Calculated properties

Compound & Symmetry & System & Functional & Result & measured \\
\hline
tetragonal ordered AlSb0.6As0.4 & I-4m2, No. 119 & - & DFT (PBE) & crystallographic density D_x 3.933 g/cm^3; avg. NN distance r_NN 2.600 angstrom; unit-cell edge length a 4.273 angstrom; c 30.06 angstrom; mean distance between the antimony site and the 4 closest atoms 2.668 angstrom & - \\
gamma-VH2 & Fm-3m, No. 225 & - & DFT (PBEsol) & crystallographic density D_x 4.868 g/cm^3; avg. NN distance r_NN 1.804 angstrom; unit-cell edge length a 4.165 angstrom; mean distance between the vanadium site and the 8 closest atoms 1.804 angstrom & density = 4.55 g/cm³, a = 4.271 Å (fcc) \\
trigonal PtSSe & P3m1, No. 156 & P3m1 order with 38% unlike pairs & PBE+D3(BJ) & crystallographic density D_x 8.585 g/cm^3; avg. NN distance r_NN 2.444 angstrom; unit-cell edge length a 3.643 angstrom; c 20.61 angstrom & - \\
monoclinic Al2Sc2InN5 & C2/m, No. 12 & - & DFT-LDA & crystallographic density D_x 5.392 g/cm^3; avg. NN distance r_NN 2.105 angstrom; unit-cell edge length a 10.22 angstrom; b-axis length 3.051 angstrom; c 7.442 angstrom; cell angle beta (conventional cell) 119.3 degrees & - \\